formula & space group & case & functional & density of states within about 0.2 eV of the Fermi level [states/eV per atom] \\
\hline
Sn2Se3 & P-3m1 & sheet, 1 layer & rVV10 & 0.494 \\